Simulation summary

r²SCAN+U+rVV10 gives KAgCoBr4 (No. 82) a principal EFG component Vzz at the Co site of 11.3 ×10²¹ V/m², a quadrupole asymmetry parameter for cobalt of 0.00, a Co quadrupolar coupling constant CQ (absolute value) of 115 MHz, a highest Co NQR frequency of 24.6 MHz, a principal EFG component Vzz at the Br site of 15.5 ×10²¹ V/m² and a quadrupole asymmetry parameter for bromine of 0.61. r2SCAN gives Hf2Pd2AlBi (I-42d) a principal EFG component Vzz at the Hf site of 11.0 ×10²¹ V/m², a quadrupole asymmetry parameter for hafnium of 0.96, a Hf quadrupolar coupling constant CQ (absolute value) of 899 MHz, a highest Hf NQR frequency of 174 MHz, a principal EFG component Vzz at the Al site of -0.34 ×10²¹ V/m² and a quadrupole asymmetry parameter for aluminum of 0.00. r2SCAN predicts that Y3Mg3Rh2Cu (No. 189) has a principal EFG component Vzz at the Rh site of 6.41 ×10²¹ V/m², a quadrupole asymmetry parameter for rhodium of 0.00, a principal EFG component Vzz at the Cu site of 1.60 ×10²¹ V/m², a quadrupole asymmetry parameter for copper of 0.00, a Cu quadrupolar coupling constant CQ (absolute value) of 8.50 MHz and a highest Cu NQR frequency of 4.25 MHz. r²SCAN+rVV10 predicts that KBiSn2F8 (No. 10) has a principal EFG component Vzz at the K site of -1.66 ×10²¹ V/m², a quadrupole asymmetry parameter for potassium of 0.31, a K quadrupolar coupling constant CQ (absolute value) of 2.42 MHz, a highest K NQR frequency of 1.23 MHz, a principal EFG component Vzz at the Bi site of -33.4 ×10²¹ V/m² and a quadrupole asymmetry parameter for bismuth of 0.20.